Computed values

Nb<sub>5</sub>Ti (Cmmm); PET-MAD-S 1.6 (machine-learned potential); Voigt–Reuss–Hill shear modulus: 15.58 GPa; Young's modulus (Voigt–Reuss–Hill average): 44.77 GPa; polycrystalline Poisson's ratio ν (Hill average): 0.436; isotropic aggregate V<sub>P</sub>: 4.191 km/s; v<sub>t</sub> (polycrystal): 1.408 km/s; θ<sub>D</sub> from elastic constants: 181.8 K